Calculated properties

α-cristobalite SiO2(101) surface with 4.9 single silanol groups/nm², reaction O-SiH2(NEt2)* + H2 → O-SiH3* + HNEt2 (co-reactant's ligand exchange; following O-H* + SiH2(NEt2)2 → O-SiH2(NEt2)* + HNEt2; the grafted Si is bonded to one O of the surface), lateral cell size 1.63 nm²; r2SCAN+rVV10; product bond length r(Si–H) for the newly formed bond: 1.48 angstrom